First-principles data

Q: What does r²SCAN give for B2 CoAl [Pm-3m] (+1.6% biaxial strain in the (001) plane)?
A: The resistivity times mean free path, ρλ (in the basal plane) is 17.89 10⁻¹⁶ Ω m², the resistivity times mean free path, ρλ (along c) is 22.07 10⁻¹⁶ Ω m², the energy relative to the unstrained cell is 6.882 meV/atom and the mean in-plane stress, positive in tension is 5.890 GPa.